{"compound": "Pd9MoTa2", "space_group": "#123", "method": "MACE-MPA-0 (machine-learned potential)", "volume [Å³ per atom]": 15.6}
{"compound": "PdAl", "space_group": "Cmcm", "method": "SG4", "density of states within about 0.2 eV of the Fermi level [states/eV per atom]": 0.374, "mean Fermi velocity [10⁵ m/s]": 7.828}
{"compound": "Hf2CAs", "space_group": "#194", "method": "DFT-HSE06", "energy of formation [eV per atom]": -1.11}
{"compound": "Fe5Si", "space_group": "P-3m1", "method": "PET-OMat-S (machine-learned potential)", "energy of formation [eV per atom]": -0.20}
{"compound": "BiSnAu2", "space_group": "#156", "method": "DFT-PBEsol", "energy of formation [eV per atom]": -0.12}
{"compound": "Mg4GaIn5", "space_group": "P4/mmm", "method": "optB88-vdW", "remark": "doubtful: it includes the strain energy of another functional's geometry", "energy of formation [eV per atom]": -0.06}
{"compound": "CuIrTi2Hf2", "space_group": "#123", "system": "-2.4% biaxial strain in the (001) plane", "method": "DFT-PBEsol", "calculated band gap [eV]": 0.00}
{"compound": "Ni5Co", "space_group": "#123", "system": "+1.5% biaxial strain in the (001) plane", "method": "HSE03", "net moment [μB per atom]": 1.01}
{"compound": "AlZnLa", "space_group": "#186", "system": "+2.25% shear strain between [11-20] and [1-100]", "method": "DFT-r2SCAN", "remark": "doubtful: the average over energy may be far from the value at the Fermi level itself, and can even change the other way", "density of states within about 0.2 eV of the Fermi level [states/eV per atom]": 0.147}
{"compound": "HfAg2SO6", "space_group": "#225", "method": "PET-OMat-S+D3(BJ) (machine-learned potential)", "bulk modulus [GPa]": 204}
{"compound": "Ta2Bi2O7", "space_group": "#227", "system": "on the lattice of Bi2Ir2O7", "method": "DFT-r2SCAN", "calculated band gap [eV]": 0.00}
{"compound": "ScSeCl7", "space_group": "#1", "method": "SG4", "remark": "doubtful: it includes the strain energy of another functional's geometry", "energy of formation [eV per atom]": -1.03}